Relaxed structures from a DFT study of these cases:
- bulk polar (Pca21) HfO2; stress-free
- bulk bcc Mo; stress-free
- a shorted capacitor of polar (Pca21) HfO2 (001) between Mo(110) electrodes; 8 cation planes thick, bcc Mo strained to fit the film, abrupt single-domain model

They can include metastable forms, forms that only their symmetry keeps from distorting, and reference structures, such as a clean host or a free molecule. Many lattices were held, and may come from another functional. Learned potentials proposed many of the starting structures, and made any amorphous part.

A periodic stack of film and electrode (48 Hf, 55 Mo and 99 O atoms), relaxed in r2SCAN+rVV10 with its third lattice vector free:
202
Lattice="5.2214 0 0 0 15.0354 0 -1.1063 -3.9128 31.8338" pbc="T T T"
Hf 5.089 9.999 0.037
O 3.378 0.968 0.65
O 0.81 6.604 0.553
O 3.38 10.985 0.648
O 0.777 1.558 0.706
O 3.461 5.99 0.775
O 0.837 11.585 0.795
O 1.449 8.953 1.077
O 3.997 13.561 1.129
O 1.393 14.046 1.145
O 3.998 3.534 1.158
O 1.392 4.027 1.161
O 4.044 8.599 1.195
Hf 2.792 -0.041 2.417
Hf 0.189 2.595 2.435
Hf 0.199 7.556 2.401
Hf 2.773 9.974 2.433
Hf 2.811 4.905 2.468
Hf 0.186 12.652 2.459
O 1.941 6.615 3.135
O 4.523 10.949 3.146
O 4.546 0.914 3.155
O 1.94 1.63 3.168
O 4.558 5.917 3.188
O 1.919 11.636 3.207
O 1.208 8.961 3.642
O 3.861 3.561 3.71
O 1.244 3.968 3.705
O 3.824 8.597 3.685
O 3.837 13.611 3.684
O 1.239 14.008 3.693
Hf 2.46 7.614 4.945
Hf -0.159 9.947 4.94
Hf -0.159 -0.069 4.963
Hf 2.454 2.604 4.978
Hf -0.148 4.928 4.982
Hf 2.457 12.638 4.971
O 3.313 0.904 5.665
O 0.7 1.631 5.665
O 3.316 5.918 5.664
O 0.713 6.633 5.666
O 3.328 10.936 5.671
O 0.706 11.644 5.668
O 4.008 3.568 6.233
O 1.4 3.975 6.233
O 4.019 8.58 6.213
O 1.408 8.987 6.199
O 4.014 13.594 6.219
O 1.399 14.001 6.221
Hf 2.797 -0.074 7.484
Hf 0.186 2.606 7.492
Hf 2.798 4.938 7.488
Hf 0.192 7.617 7.475
Hf 2.803 9.945 7.472
Hf 0.187 12.626 7.477
O 4.556 0.895 8.165
O 1.944 1.635 8.17
O 4.551 5.919 8.178
O 1.939 6.641 8.186
O 4.545 10.929 8.195
O 1.938 11.641 8.183
O 1.242 -1.044 8.738
O 3.851 3.57 8.747
O 3.853 8.578 8.744
O 1.245 8.986 8.743
O 3.853 13.587 8.738
O 1.242 3.98 8.752
Hf -0.156 -0.076 9.994
Hf 2.443 2.613 10.006
Hf -0.163 4.934 10.006
Hf 2.453 7.617 10.006
Hf -0.154 9.936 10
Hf 2.463 12.627 9.995
O 3.29 0.885 10.652
O 0.68 1.645 10.666
O 3.308 5.918 10.702
O 0.696 6.644 10.701
O 3.333 10.931 10.727
O 0.718 11.63 10.709
O 1.4 -1.047 11.242
O 3.993 3.567 11.257
O 1.381 3.987 11.276
O 4.015 8.577 11.27
O 1.401 8.983 11.291
O 4.012 13.584 11.258
Hf 2.788 -0.052 12.491
Hf 0.178 2.617 12.52
Hf 2.791 4.934 12.532
Hf 0.188 7.596 12.533
Hf 2.813 9.934 12.523
Hf 0.195 12.62 12.503
O 4.562 0.874 13.133
O 1.95 1.665 13.136
O 4.548 5.905 13.219
O 1.937 6.649 13.222
O 1.955 11.636 13.227
O 4.549 10.934 13.295
O 1.246 -1.04 13.742
O 3.875 -1.449 13.77
O 3.844 3.553 13.765
O 1.234 3.997 13.813
O 3.854 8.568 13.793
O 1.26 8.978 13.852
Hf -0.208 -0.048 15.007
Hf 2.398 2.628 15.043
Hf 2.48 12.69 14.991
Hf -0.206 4.896 15.071
Hf 2.417 7.587 15.091
Hf -0.163 9.868 15.056
O 3.225 0.864 15.592
O 0.617 1.676 15.581
O 3.257 5.861 15.701
O 0.889 11.525 15.75
O 0.658 6.631 15.779
O 3.516 11.086 15.921
O 1.337 -1.03 16.193
O 3.871 3.499 16.25
O 3.908 8.572 16.266
O 3.943 -1.401 16.362
O 1.265 3.992 16.41
O 1.369 8.959 16.499
Hf 0.221 12.581 17.37
Hf 2.696 -0.005 17.545
Hf 0.11 2.518 17.514
Hf 2.829 10.059 17.544
Hf 2.773 4.916 17.601
Hf 0.083 7.582 17.634
O 4.551 0.716 18.024
O 1.956 1.799 17.986
O 3.728 6.548 18.228
O 4.384 4.017 18.496
O 1.205 6.075 18.522
O 1.348 11.098 18.456
O 1.298 -1.269 18.637
O 4.416 9.297 18.56
O 3.955 11.976 18.602
Mo 0.537 9.994 20.144
Mo -0.681 0.635 20.2
Mo 1.836 2.085 20.175
Mo -0.198 -2.041 20.321
Mo 1.292 4.743 20.283
Mo 3.396 8.725 20.338
Mo 2.72 11.563 20.3
Mo 2.211 -0.676 20.425
Mo 4.113 3.345 20.359
Mo 3.751 6.161 20.423
Mo 1.074 7.43 20.353
Mo 3.693 -1.433 22.423
Mo 0.827 -0.02 22.428
Mo 3.218 1.32 22.449
Mo 0.387 2.674 22.433
Mo 4.204 10.856 22.367
Mo 1.295 12.201 22.394
Mo 2.748 4.028 22.467
Mo -0.07 5.4 22.486
Mo 2.316 6.754 22.496
Mo -0.5 8.15 22.479
Mo 1.85 9.5 22.454
Mo -0.082 -2.125 24.595
Mo 2.268 -0.749 24.604
Mo -0.577 0.634 24.617
Mo 1.8 1.992 24.643
Mo 3.252 8.819 24.647
Mo 0.405 10.184 24.625
Mo 2.781 11.55 24.626
Mo 4.174 3.339 24.656
Mo 1.354 4.707 24.657
Mo 3.742 6.089 24.665
Mo 0.89 7.455 24.686
Mo 1.328 -2.817 26.783
Mo 3.741 -1.436 26.783
Mo 0.878 -0.085 26.783
Mo 3.223 1.304 26.824
Mo -0.1 5.362 26.836
Mo 0.39 2.685 26.853
Mo 2.765 3.997 26.875
Mo 2.274 6.744 26.854
Mo -0.536 8.179 26.879
Mo 1.823 9.522 26.863
Mo 4.177 10.867 26.857
Mo 2.264 -0.851 28.834
Mo -0.464 0.657 28.847
Mo 2.748 -3.393 28.94
Mo 0.969 7.397 28.894
Mo 1.291 4.595 29.047
Mo 3.769 6.089 28.956
Mo -0.16 -2.14 29.054
Mo 1.857 1.877 29.093
Mo 4.045 3.187 29.119
Mo 3.226 8.702 29.12
Mo 0.416 10.345 29.053
O 0.208 6.033 30.316
O 2.971 4.785 30.468
O 2.243 10.224 30.45
O -0.385 -0.553 30.577
O 2.177 0.295 30.611
O -0.464 9.383 30.657
Hf 3.928 0.99 31.712
Hf 1.307 -1.274 31.756
Hf 1.475 3.637 31.804
Hf 1.324 8.731 31.755
Hf 3.936 11.063 31.756

A periodic stack of film and electrode (48 Hf, 55 Mo and 99 O atoms), relaxed in r2SCAN+rVV10 with its third lattice vector free:
202
Lattice="5.2214 0 0 0 15.0354 0 1.5147 3.5111 31.832" pbc="T T T"
Hf 2.5 2.594 0.048
Hf 4.921 10.042 0.031
O 3.312 5.977 0.637
O 0.696 11.714 0.634
O 3.355 0.926 0.668
O 0.737 1.605 0.655
O 0.69 6.638 0.699
O 3.28 11.029 0.65
O 1.309 9.066 1.039
O 1.375 4.01 1.068
O 4.003 3.607 1.21
O 3.896 8.573 1.194
O 3.958 13.628 1.199
O 1.367 14.037 1.225
Hf 0.16 2.593 2.443
Hf 5.337 7.625 2.448
Hf 2.716 9.981 2.447
Hf 2.745 4.968 2.455
Hf 0.163 12.651 2.464
Hf 2.778 14.978 2.492
O 1.933 1.678 3.12
O 4.478 5.948 3.147
O 1.885 6.669 3.132
O 4.497 10.926 3.085
O 4.528 0.923 3.165
O 1.888 11.678 3.161
O 1.179 9.015 3.646
O 3.804 3.599 3.705
O 1.191 4.009 3.659
O 3.783 8.616 3.699
O 3.828 13.599 3.72
O 1.218 14.038 3.724
Hf 2.417 2.634 4.976
Hf 5.013 4.95 4.973
Hf 2.405 7.636 4.967
Hf 5.01 9.971 4.957
Hf 2.406 12.661 4.995
Hf 5.026 14.978 5
O 3.257 0.916 5.638
O 0.654 1.669 5.635
O 3.259 5.928 5.639
O 0.642 6.675 5.622
O 3.262 10.938 5.625
O 0.638 11.691 5.629
O 3.958 3.583 6.226
O 1.348 4.012 6.212
O 3.958 8.597 6.212
O 1.344 9.021 6.191
O 3.952 13.609 6.236
O 1.343 14.032 6.238
Hf 5.372 2.636 7.495
Hf 2.759 4.956 7.495
Hf 5.362 7.638 7.479
Hf 2.753 9.963 7.478
Hf 5.362 12.653 7.497
Hf 2.754 14.986 7.503
O 4.526 0.91 8.138
O 1.911 1.675 8.148
O 4.52 5.918 8.141
O 1.909 6.682 8.127
O 4.513 10.929 8.135
O 1.91 11.692 8.128
O 3.825 3.579 8.746
O 1.214 4.012 8.747
O 3.816 8.59 8.729
O 1.206 9.017 8.72
O 3.821 13.608 8.743
O 1.209 14.031 8.742
Hf 2.408 2.64 10.018
Hf 5.015 4.951 10.015
Hf 2.404 7.635 9.996
Hf 5.015 9.958 9.992
Hf 2.409 12.654 9.997
Hf 5.022 14.987 10.006
O 0.638 1.682 10.648
O 3.241 5.902 10.635
O 0.63 6.691 10.623
O 3.248 10.922 10.635
O 0.633 11.696 10.624
O 3.245 15.936 10.634
O 3.95 8.583 11.246
O 1.335 9.019 11.24
O 1.344 14.032 11.248
O 3.949 3.571 11.269
O 1.338 4.015 11.282
O 3.948 13.604 11.252
Hf 5.382 2.635 12.532
Hf 2.774 4.962 12.533
Hf 5.37 7.628 12.507
Hf 2.757 9.953 12.496
Hf 5.366 12.648 12.488
Hf 2.761 14.987 12.508
O 1.948 1.704 13.122
O 4.571 5.864 13.095
O 1.951 6.726 13.082
O 4.527 10.913 13.119
O 1.916 11.7 13.108
O 4.561 15.901 13.1
O 3.86 3.555 13.793
O 1.249 4.027 13.831
O 3.826 8.574 13.764
O 1.217 9.036 13.763
O 3.838 13.581 13.774
O 1.226 14.028 13.751
Hf 2.413 2.648 15.036
Hf 5.016 4.957 15.041
Hf 2.37 7.671 15.005
Hf 4.987 9.965 15
Hf 2.392 12.611 14.981
Hf 5.016 14.949 14.981
O 3.189 5.88 15.461
O 5.808 6.746 15.47
O 3.24 15.897 15.525
O 5.837 16.732 15.537
O 3.186 10.867 15.571
O 5.815 11.696 15.602
O 3.896 3.632 16.314
O 3.905 8.559 16.313
O 1.237 9.079 16.318
O 3.893 13.624 16.341
O 1.324 13.934 16.271
O 1.301 3.955 16.456
Hf 2.762 5.106 17.441
Hf 5.248 2.517 17.467
Hf 5.37 7.629 17.47
Hf 2.769 9.847 17.53
Hf 5.324 12.662 17.497
Hf 2.687 14.984 17.468
O 2.083 6.981 17.725
O 4.713 5.751 17.752
O 6.049 15.758 17.912
O 3.386 16.805 17.936
O 4.155 11.164 17.989
O 1.513 11.331 18.315
Mo 4.885 5.714 19.892
Mo 2.156 7.269 19.86
Mo 5.979 15.325 19.928
Mo 1.534 9.92 20.05
Mo 1.396 12.677 20.036
Mo 3.238 16.808 19.998
Mo 4.429 8.547 20.079
Mo 4.085 11.285 20.112
Mo 3.697 14.016 20.093
Mo 5.497 3.121 20.247
Mo 2.64 4.45 20.206
Mo 1.213 5.204 22.23
Mo 3.581 6.525 22.204
Mo 5.951 7.846 22.168
Mo 3.089 9.225 22.214
Mo 5.49 10.607 22.21
Mo 2.646 11.961 22.213
Mo 5.053 13.336 22.225
Mo 2.19 14.711 22.191
Mo 4.556 16.047 22.23
Mo 1.706 17.395 22.24
Mo 4.065 3.783 22.26
Mo 5.487 3.096 24.391
Mo 2.633 4.473 24.406
Mo 5.004 5.85 24.384
Mo 2.162 7.213 24.409
Mo 4.537 8.552 24.404
Mo 1.689 9.906 24.401
Mo 4.074 11.277 24.421
Mo 1.238 12.644 24.401
Mo 3.609 13.994 24.405
Mo 5.981 15.364 24.402
Mo 3.132 16.74 24.383
Mo 4.554 16.056 26.526
Mo 4.068 3.813 26.585
Mo 6.443 5.147 26.591
Mo 3.609 6.555 26.637
Mo 5.949 7.914 26.628
Mo 5.51 10.612 26.589
Mo 2.669 11.956 26.62
Mo 5.036 13.364 26.626
Mo 2.175 14.686 26.615
Mo 1.66 17.41 26.568
Mo 3.135 9.265 26.652
Mo 3.082 16.804 28.636
Mo 5.478 18.078 28.632
Mo 2.591 4.415 28.694
Mo 2.239 7.218 28.704
Mo 4.198 11.378 28.746
Mo 5.066 5.937 28.795
Mo 6.462 12.611 28.785
Mo 3.604 14.328 28.774
Mo 1.727 9.878 28.852
Mo 5.825 15.453 28.889
Mo 4.725 8.716 28.968
O 6.092 4.478 30.014
O 3.274 5.828 30.006
O 2.542 11.387 30.119
O 1.931 14.1 30.063
O 2.736 8.59 30.212
O 5.257 7.298 30.524
O 5.045 12.399 30.491
O 5.558 16.912 30.508
O 2.916 17.672 30.539
Hf 3.964 16.286 31.747
Hf 6.515 8.509 31.764
Hf 3.92 11.132 31.765
Hf 6.595 18.423 31.755
